According to optB88-vdW//rev-vdW-DF2, CH2CHCHC* dissociation to CHCHCHC* + H* over the hexagonal MoSi2(10-11) surface with Si termination (remark: not checked against measurements) has a reaction energy at infinite separation of the adsorbed species of -0.19 eV.
According to harmonic transition-state theory on optB88-vdW//rev-vdW-DF2, the elementary step CH2NC* → CH2* + CN* on IrAl(110) with mixed Al/Ir termination (remark: the same calculation in rev-vdW-DF2 missed its lab check on barriers) has a base-10 logarithm of the forward reaction rate constant in s⁻¹ at 200 °C of 9.4, a base-10 logarithm of the forward reaction rate constant in s⁻¹ at 300 °C of 10.1, a base-10 logarithm of the forward reaction rate constant in s⁻¹ at 400 °C of 10.6 and a log10(k_rev/s⁻¹) at 300 °C, per site at unit coverages of 9.8.
At the r²SCAN+rVV10 level, COS adsorbed on Cl-terminated Si(100)-(2×1) with one Cl per dimer atom (coverage 0.85 × 10¹⁴ cm⁻², molecular state) shows a net atoms-in-molecules (Bader) charge on the adsorbate of 0.00 e and a vacuum level shift upon adsorption of 0.03 eV.
At the RPBE//rev-vdW-DF2 level, the reaction Cu(acac)2* → Cu(CH3C(O)CHC(CH2)O)(acac)* + H* on Al-terminated θ-CuAl2(001) (acac: acetylacetonate) (remark: a bond is so stretched that an adsorbate may be little more than its pieces; it probably has a faster way to split) shows an energy barrier for the surface reaction from the adsorbed initial state of 0.73 eV.